The reaction Si-CH3 + NH3 → Si-NH2 + CH4 of one molecule with one Si-CH3 bond in porous methylated silica glass (SiCOH) containing two CH3 groups per three Si (modeled by Si$_{27}$C$_{18}$O$_{45}$H$_{54}$) (pre-reaction complex at one 1.84 Å Si–C bond chosen for a low-energy transition state, attacked Si bonded to 3 O and 1 C, leaving C bonded to 3 H and 1 Si at 109°, 112° and 112° to that bond) was studied in r2SCAN+rVV10 (remark: the glass is a bond-switching model), where its atoms-in-molecules (AIM) charge on the Si undergoing attack equals 3.15 e, its net atomic charge of the leaving C from Bader analysis equals -0.77 e, its q$_{Bader}$(N of the molecule) equals -1.20 e and its Bader charge of the transferred hydrogen equals 0.41 e.
The reaction Si-N + CH3OH → Si-OCH3 + H-N of one molecule with one Si-N bond in hydrogenated amorphous silicon carbonitride (SiCN:H) with 39% H (modelled as Si36N22C28H54) (at one 1.79 Å bond picked for a low product, with the attacked Si bonded to 4 N, and the leaving N to 3 Si at angles of 112° and 127° to the bond, at the transition state) was studied in r2SCAN+rVV10 (remark: the glass is a bond-switching model), where its atoms-in-molecules (AIM) charge on the Si undergoing attack equals 3.08 e, its net atomic charge of the leaving N from Bader analysis equals -2.20 e, its q$_{Bader}$(O of the molecule) equals -1.29 e and its Bader charge of the transferred hydrogen equals 0.57 e.